First-principles data

| crystal | system | method | remark | result |
|---|---|---|---|---|
| reduced-density amorphous InGaZnO4 (ρ = 5.53 g cm⁻³) | O atom (bonded to 2 In and 1 Ga at 1.86 to 2.10 Å) (the lower in coupling of 2 such), undefected host, quenched structure no. 7 | LAK on r²SCAN geometries | such values missed their lab check; a learned potential made the glass | ¹⁷O QCC (C_Q) 4.24 MHz |
| a-In–Ga–Zn–O with cation ratio In:Ga:Zn = 4:2:3 | O atom (bonded to 1 In, 2 Ga and 1 Zn; 2.73 Å from the defect) at an O vacancy holding one H (charge -1; as H on metal; the missing O was bonded to 2 In and 1 Ga; nearest metals In at 1.9 Å, In at 2.1 Å, Ga at 2.9 Å, In at 3.1 Å and Ga at 3.2 Å) | DFT (r2SCAN) | such values missed their lab check; a learned potential made the glass; it may ionize in a larger cell; metals trap two of the electrons, and in HSE06 such forms are almost never as stable as charge +1; includes a lasting rearrangement of the glass | ¹⁷O QCC (C_Q) -3.07 MHz; electric field gradient asymmetry parameter 0.88 |